DFT results

Crystal & Space group & Theory & Result \\
\hline
Mo₃Ti₂Se₇Te₃ & P3m1, no. 156 & rev-vdW-DF2 & E_form -0.6 eV atom⁻¹ \\
TiSi2O6 & C222 & MACE-MPA-0 (machine-learned potential) & V/N 16 Å3/atom \\